Calculated properties

| Formula | Space group | Functional | Superconducting transition temperature from anisotropic Eliashberg theory with the r2SCAN functional [K] |
|---|---|---|---|
| cubic Pb₄CuNi₃Zr₄ | No. 215 | anisotropic Eliashberg theory in r2SCAN | 0.0 |